First-principles data

Crystal & Space group & Theory & Result \\
\hline
ScB$_4$ & P4/mbm, #127 & DFT-r2SCAN & ρ$_{calc}$ 3.12 g cm⁻³; E$_{hull}$ (compound itself excluded from the hull) 24 meV atom⁻¹; cohesive energy 6.29 eV atom⁻¹; Fermi-level density of states 0.11 per eV per atom \\
Ag9Zn2Si2 & I-43m & DFT-r2SCAN & bulk modulus 99 GPa \\
LaAgOTe & P4/mmm, #123 & DFT-r2SCAN & rigidity modulus 29 GPa; Young's modulus E 77 GPa \\
GaAsSe & R-3m, #166 & r²SCAN+rVV10 & ρ$_{calc}$ 4.98 g cm⁻³; E$_{hull}$ (compound itself excluded from the hull) 52 meV atom⁻¹; cohesive energy 3.36 eV atom⁻¹ \\